Simulation summary

Crystal, Case, Method, Remark, Result
CHOH_ads → COH_ads + H_ads on silicon-terminated TiSi2(111) with the C54 structure, -, harmonic transition-state theory on rev-vdW-DF2, this method missed its lab check on barriers, "log10 of the forward rate constant in s⁻¹ (200 °C) 7.0; log10 of the forward rate constant in s⁻¹ (300 °C) 8.1; log10 of the forward rate constant in s⁻¹ (400 °C) 8.9; log10 of the backward rate constant in s⁻¹ (300 °C, per site at unit coverages) 7.9"
wurtzite-structure ZnO with 8.33% of its cation sites occupied by Be, "0 GPa, Zn44Be4O48 quasirandom supercell, single configuration", r2SCAN+rVV10, not checked against measurements, electromechanical coupling kt² 7.8 %
gaseous AuBr2⁺, "singlet, rearranged, cation of: gold dibromide", ωB97X-D3(BJ), a ground state's spin is unsure; the ion may have a lower form, Hirshfeld charge on the Au atom 0.58 e; least positive Hirshfeld charge on one Br atom 0.18 e; most positive Hirshfeld charge on one Br atom 0.25 e
(33-62) twin in MoP (WC prototype), -, PBEsol, not checked against measurements, work of separation 3.66 J/m²